{"formula": "Sc2In2Al3N7", "sg": "Cm", "case": "-2.4% uniaxial strain along [010]", "xc": "GLLB-SC", "remark": "doubtful", "direction-averaged hole mass m_h (harmonic mean) [m_e]": 1.270}
{"formula": "NbW2Pt2Al4", "sg": "C222", "xc": "HSE06", "frequency of the lowest Γ-point optical mode (negative values denote imaginary frequencies) [cm-1]": -75.44}